DFT results

Crystal, Symmetry, Functional, ΔEf [eV/atom], experiment
GdAg8Cd3InSn3Te12S4, Pm, r2SCAN+rVV10, -0.4, -
NaZr6C2, R-3m, r²SCAN, -0.4, -
Li2CaHf2N4, R-3m, r²SCAN, -1.6, -
Li2Zr3N4, P3m1, r²SCAN, -1.6, -
CsBa2AlO4, P213, r²SCAN, -2.7, -
Si7C6, P-4m2, r²SCAN, -0.2, -
ScHf4Ti2N8, C2/m, r²SCAN, -1.9, -
Ba2BiInSeS4, Cmc21, r2SCAN+rVV10, -1.5, -
CsTi3O6, Immm, r²SCAN, -3.1, -
BaYAgSe3, Cmcm, r²SCAN, -1.8, -
(As4SeS2)(As4S3)2, P-1, r2SCAN+rVV10, -0.1, -
NbTeSeBr2, P-1, r2SCAN+D4, -0.8, -
FeNi2Rh3, Cmmm, r²SCAN, 0.0, -
PdF2, Pa-3, r2SCAN0, -1.7, formation enthalpy = -495 kJ/mol (cubic (fluorite-type))
Rb2NaYH6, Fm-3m, r²SCAN, -0.4, -
TiOs3Al2, P-3m1, r²SCAN, -0.6, -
Pd9Ge2Si2Te4, Cm, OFR2, -0.4, -
CuPS, P213, r²SCAN, -0.1, -
MgCuP, Pnma, r2SCAN+rVV10, -0.5, -
PbSnP4N8, Pc, r2SCAN+rVV10, -0.5, -
Ca3Mg21Mn4O32, Cmmm, r2SCAN+U, -2.8, -
CsPt2Ge2, Imma, r²SCAN, -0.5, -
Mn8Fe6Si4Bi5, Cmmm, r²SCAN, 0.0, -
ZnNb5S12, P2/c, r2SCAN+rVV10, -1.0, -